First-principles data

With GGA-PBEsol, we obtain for LaAuGaAl2 (Imm2) an E_f of -0.67 eV per atom.

With HSE, we obtain for AlIn4P4Sb (P1, triclinic) an E_f of -0.36 eV per atom.

With r²SCAN, we obtain for Hf2ZrCN (R3m, rhombohedral) an E_f of -1.28 eV per atom.

With DFT-LDA, we obtain for MgNbI4 (R-3m, rhombohedral) (remark: doubtful: it includes the strain energy of another functional's geometry) an E_f of -0.94 eV per atom.

Calculations on Mo4ZnGaC2 (P-6m2, hexagonal) with r2SCAN+rVV10 yield an E_f of -0.10 eV per atom.

With optPBE-vdW, we obtain for SrPt2ZnIn (I-4m2, tetragonal) an E_f of -0.71 eV per atom.

With PET-OMat-S (machine-learned potential), we obtain for Sc3Rh3Fe2CoCd3 (Imm2, orthorhombic) an E_f of -0.21 eV per atom.

Calculations on Be2CdSSe2 (Cmc21) with r2SCAN+rVV10 (remark: doubtful: it includes the strain energy of another functional's geometry) yield an E_f of -0.92 eV per atom.

With r²SCAN, we obtain for Ta2PtCu3 (R-3m, rhombohedral) an E_f of -0.08 eV per atom.

With PET-OMat-S (machine-learned potential), we obtain for MnCoGa (I4mm) an E_f of -0.17 eV per atom.

Calculations on Ni6BSn2 (Fm-3m) with GGA-PBEsol yield an E_f of -0.28 eV per atom.

Calculations on SrPdO3 (C2/m, monoclinic) with DFT-LDA (remark: doubtful: it includes the strain energy of another functional's geometry) yield an E_f of -1.74 eV per atom.

With PBEsol+D3(BJ), we obtain for Mg2Be4S3Se3 (P3m1, trigonal) (remark: doubtful: it includes the strain energy of another functional's geometry) an E_f of -1.02 eV per atom.

Calculations on PdAuAgSn2 (P3m1, trigonal) with HSE yield an E_f of -0.19 eV per atom.

Calculations on TaRhCo4 (F-43m, cubic) with OFR2 (remark: doubtful: it includes the strain energy of another functional's geometry) yield an E_f of -0.18 eV per atom.

Calculations on GaAl3As3Sb (Pmm2) with PET-MAD-S 1.6 (machine-learned potential) yield an E_f of -0.46 eV per atom.

Calculations on RbNbO3 (R3m) with vdW-DF2 yield an E_f of -2.87 eV per atom.

Calculations on NaLiS (P4/nmm, tetragonal) with r²SCAN yield an E_f of -1.43 eV per atom.

With r2SCAN+D4, we obtain for Cu3SbTe4 (P-43m, cubic) an E_f of -0.06 eV per atom.

With r2SCAN+D3(BJ), we obtain for HgSe (P4_2/mnm, tetragonal) (remark: doubtful: it includes the strain energy of another functional's geometry) an E_f of -0.22 eV per atom. In experiments on HgSe (F-43m), the formation enthalpy is -10.35 kcal/mol (298 K).

Calculations on NaAlTe2 (R-3m, rhombohedral) with MACE-MPA-0 (machine-learned potential) yield an E_f of -0.63 eV per atom.

With r²SCAN, we obtain for Mo3Rh2Pt (P-6m2, hexagonal) an E_f of -0.11 eV per atom.

Calculations on Al2SSe2 (C2/m, monoclinic) with r²SCAN yield an E_f of -1.02 eV per atom.

With LAK, we obtain for Na2Tl3Br5 (C2/m) (remark: doubtful: it includes the strain energy of another functional's geometry) an E_f of -1.48 eV per atom.

With SevenNet-l3i5 (machine-learned potential), we obtain for Cd4Zn2Se3STe2 (C2, monoclinic) an E_f of -0.58 eV per atom.

Calculations on InGaAs2 (P4/nmm) with GGA-PBEsol yield an E_f of -0.01 eV per atom.

With r2SCAN+SOC, we obtain for SiC2N4 (Pn-3m) an E_f of -0.24 eV per atom.

Calculations on CaAlSb (I4/mmm, tetragonal) with PET-OMAD-S (machine-learned potential) yield an E_f of -0.57 eV per atom.

Calculations on Ta2GeC (P6_3/mmc, hexagonal) with r2SCAN+SOC yield an E_f of -0.56 eV per atom.

With MS2, we obtain for Cu2GaSi (P4/mmm, tetragonal) (remark: doubtful: it includes the strain energy of another functional's geometry) an E_f of 0.13 eV per atom.

With HSE, we obtain for AgCuHgSiTe4 (I-4) an E_f of -0.22 eV per atom.

With r2SCAN+D3(BJ), we obtain for InAlWO6 (P-31c) an E_f of -2.47 eV per atom.